Computed values

Task: estimate the DFT-r2SCAN result for a Zn atom (bonded to 4 O; to 5 O without the defect; 2.63 Å from the defect) at interstitial H (charge -1; as a hydroxyl; nearest metals Zn at 2.3 Å, Zn at 2.3 Å, Zn at 2.6 Å, Zn at 2.7 Å and In at 2.8 Å) in amorphous In-Ga-Zn oxide (In:Ga:Zn = 1:3:6) (remark: such values missed their lab check; a learned potential made the glass; metals trap two of the electrons, and in HSE06 such forms are almost never as stable as charge +1).
Answer: ⁶⁷Zn quadrupolar coupling constant C_Q 20.2 MHz and ηQ 0.28

Task: estimate the r2SCAN on HSE06 geometries result for a sodium-for-aluminum substitution in alpha-Al2O3 (R-3c, No. 167) (charge +1, spin 3/2, about C3 symmetry, nucleus: O with 3 Al at 1.86 to 1.96 Å and 1 Na at 2.12 Å, with the most spin, mean of 3 alike) (remark: the ground state is unsure).
Answer: ¹⁷O CQ -8.93 MHz and integrated spin magnetization in the atom's Voronoi volume 0.557 electrons

Q: What does HSE06 ΔSCF on r2SCAN+rVV10 geometries give for an O atom (bonded to C) of intact adsorbed CO on clean β-Si3N4(10-10) slab (coverage = 0.76/nm2) (remark: its lab check passed, but had no case like this; a bond of the surface opens; less sure, as electrons probably drifted into a level that the hole pulls down)?
A: The O 1s core-level binding energy (CLBE, from the surface's pre-adsorption vacuum level, aligned to one measured peak) is 537.27 eV.

Q: What does DFT-r2SCAN give for an O atom (bonded to 4 Zn; 3.46 Å from the defect) at an O vacancy (charge 0; the missing O was bonded to 2 In and 1 Zn; nearest metals In at 1.6 Å, Zn at 1.6 Å, In at 2.1 Å, Zn at 2.9 Å and Zn at 3.2 Å) in a-InZnO (In:Zn = 1:2) (remark: not checked against measurements; a learned potential made the glass; with the core hole its sign may differ)?
A: The initial-state O 1s core-level binding energy shift relative to the O average in the defect-free film is 0.14 eV and the initial-state O 1s core-level shift (CLS) from the same atom's binding energy in the pristine structure is 0.04 eV.